At the PBEsol ΔSCF on HSE06 geometries level, a Zr atom (bonded to 6 O at 2.03 to 2.31 Å; 2.5 Å from the defect's centre; 4.1 Å into the amorphous ZrO2 from the interface) at an O vacancy (charge +1; spin moment 1 μB; 5.6 Å into the amorphous ZrO2 from the interface) in a stack of ZrO2 on Al2O3 (both amorphous) (remark: atoms' shifts narrowly missed their lab check; one small model of the interface; includes a wider rearrangement of the stack) shows an initial-state contribution to the Zr 3d core-level shift relative to the same atom without the defect of -0.26 eV and a final-state component of the Zr 3d CLS vs. the same atom in the defect-free cell of -0.63 eV.